## low-density amorphous structure of InGaZnO4 at 4.75 grams per cubic centimetre, Zn atom (bonded to 4 O; 3.09 Å from the defect) at interstitial H (charge -1; as H on metal; nearest metals In at 1.8 Å, Ga at 3.0 Å, Ga at 3.0 Å, In at 3.0 Å and Zn at 3.1 Å)
r2SCAN meta-GGA results
remark: not checked against measurements; a learned potential made the glass; usually not the lowest form at this charge; without the cell's charged background, about 0.2 eV higher per unit of positive charge; with the core hole its sign may differ
initial-state Zn 1s core-level binding energy shift relative to the Zn average in the defect-free film: -0.12 eV
initial-state ΔBE(Zn 1s) vs. the same atom without the defect: -0.29 eV